Calculated properties

DFT (r2SCAN) predicts that Fe migration by the vacancy mechanism in cubic Sc2O3 (space group Ia-3) (path: the lowest for long-range travel, on Sc's site, paired with a vacancy of Sc, charge -3) (remark: a rival form or path lies close; the supercell may bias an open shell's anisotropy; not checked against measurements) has a ΔP_min, lowest principal value of the transition-state elastic dipole tensor less the orientational average of the ground-state one (P > 0 for expansion) of -8.9 eV, an intermediate principal component of the activation elastic dipole, saddle point minus orientation-averaged ground state (positive if it expands the crystal) of -2.1 eV and a highest principal value of the activation elastic dipole tensor (saddle point minus orientation-averaged ground state, positive for expansion) of 5.4 eV.